According to r²SCAN+rVV10 shifted to the HSE06 gap, C10H8Br2CdI2N2 (space group P2_1/c, No. 14) has a refractive index at 589 nm for light polarized at 27° to a of 1.76, a nb(589 nm) of 1.99 and a n(589 nm) at 25° from c of 2.08.
According to HSE06 hybrid DFT, KMg4AsP2 (space group P4/mmm, No. 123) has a computed bandgap energy of 1.70 eV.
According to r2SCAN meta-GGA, ScHf2Al2 (space group P4/mbm, No. 127) has a wavelength at the reflectance minimum of 420 nm and a reflectivity at the dip wavelength of 38 %.
According to r2SCAN meta-GGA, 6R-CaGe2 (space group R-3m) has a ρλ figure of merit along the worst transport axis of 141 ×10⁻¹⁶ Ω m².
At the r2SCAN meta-GGA level, Y4Pd2Cu (space group R-3m, No. 166) shows an interband ε2 at 3 eV of 5.1 and an interband ε2 at 5 eV of 6.5.
At the r2SCAN meta-GGA level, Mg6IrAg5 (space group Immm, No. 71) shows a ρλ figure of merit along the worst transport axis of 15.2 ×10⁻¹⁶ Ω m².
According to r²SCAN+rVV10, C10H3Br2Cl2IN2 (space group P1, No. 1) has an elastic modulus c24 of 0.1 GPa, an elastic modulus c25 of -0.3 GPa, an elastic modulus c26 of -4.7 GPa, an elastic modulus c34 of 0.5 GPa, an elastic modulus c35 of 0.5 GPa and an elastic modulus c36 of -0.3 GPa.
At the r2SCAN meta-GGA level, NaAuUS3 (space group Cmcm, No. 63) shows an electron DOS effective mass of 4.1 m_0, a 300 K effective density of conduction-band states NC of 2.1e+20 cm^-3, a CB1–CB2 separation within the CBM spin channel of 0.05 eV, an effective mass of a hole (m*h) of 25 m_0, a mdh* of 14 m_0 and a 300 K effective density of valence-band states NV of 1.3e+21 cm^-3.
At the HSE06 hybrid DFT level, Rb2NaUBr6 (space group P2_1/c, No. 14) shows a computed bandgap energy of 3.11 eV.
At the r²SCAN+rVV10 level, RbSn4S8 (space group C2/m, No. 12) shows a ⟨V_Bader⟩(Rb) of 28.9 Å3, a ⟨V_Bader⟩(Sn) of 14.9 Å3 and a ⟨V_Bader⟩(S) of 30.2 Å3.
According to r2SCAN meta-GGA, Li2CaCeF8 (space group I-4) has a cell volume per atom of 12.3 A^3/atom.
According to r²SCAN+rVV10, BiMnSe2Cl (space group C2/m, No. 12) has a distance to the convex hull of 15 meV/atom, an E_coh of 3.44 eV per atom, a density ρ of 6.14 g/cm³ and a spin-orbit-corrected formation energy per atom of -0.841 eV per atom.
According to r²SCAN with spin–orbit coupling, RbSiAsS4 (space group P2_1/m, No. 11) has a valence-band spin splitting of 0.00 meV, a k-linear spin-splitting coefficient of the valence band of 0.00 eV Å, a conduction-band spin splitting Δc of 0.00 meV and a CB spin-splitting coefficient α of 0.00 eV Å.
At the r²SCAN+rVV10 level, C30H24Cl2N8O2 (space group P-1, No. 2) shows a ⟨V_Bader⟩(C) of 10.0 Å3, a ⟨V_Bader⟩(H) of 6.0 Å3, a ⟨V_Bader⟩(O) of 15.3 Å3, a ⟨V_Bader⟩(N) of 16.0 Å3 and a ⟨V_Bader⟩(Cl) of 31.9 Å3.
At the r²SCAN+U level, CoGaCrO4 (space group P4122) shows a B0 of 209 GPa.
At the r²SCAN+U level, SrYNiO4 (space group I4mm, No. 107) shows a logarithmic volume derivative of the magnetic moment of 1.22 and a bulk modulus under hydrostatic loading of 153 GPa.